Computed values

compound	space group	system	method	remark	surface energy σ [J m⁻²]
BeZn₂S₂Te	Imm2	(010) slab, film thickness 3.9 Å	PBE+D3(BJ)	doubtful: it includes the strain energy of another functional's geometry	0.52
ReSTe	F-43m	(001) slab, film thickness 5.0 Å	SevenNet-l3i5+D3(BJ) (machine-learned potential)	-	0.84
GaAl₂AsSb₂	P3m1	(11-20) slab, film thickness 8.6 Å	GGA-PBEsol	doubtful: it includes the strain energy of another functional's geometry	0.60
TiSi (titanium monosilicide)	Cmmm	(010) slab, film thickness 10.3 Å	r2SCAN+rVV10	doubtful: it includes the strain energy of another functional's geometry	1.45
ScNbC2	R-3m	(11-20) surface, 4.8 Å film	PET-MAD-S 1.6 (machine-learned potential)	-	3.27
NaCl-type sodium hydride	-	(110) slab, film thickness 3.4 Å	GGA-PBE	-	0.40
alpha-diplatinum silicide	-	(100) slab, film thickness 9.8 Å	GGA-PBE	doubtful: it includes the strain energy of another functional's geometry	1.48
LiFeO2	I41/amd	(001) surface, 4.1 Å film	MACE-MPA-0 (machine-learned potential)	-	0.79
PdTeSe	C2/m	(001) surface, 11.5 Å film	SevenNet-l3i5 (machine-learned potential)	-	0.20
Mg₂SnSiN₄	I-4	(100) slab, film thickness 7.1 Å	LDA	doubtful: it includes the strain energy of another functional's geometry	3.18
LaRhGe₃	I4mm	(100) slab, film thickness 4.5 Å	GGA-PBE	-	0.97
BaPb₃	R-3m	(0001) slab, film thickness 14.2 Å	GGA-PBE	doubtful: it includes the strain energy of another functional's geometry	0.34